Computed values

Formula; Symmetry; Method; Root-mean-square displacement of Zn along one axis at 298 K by r2SCAN [Å]
rhombohedral Y₄Zn₃In; No. 166; r2SCAN, harmonic; 0.121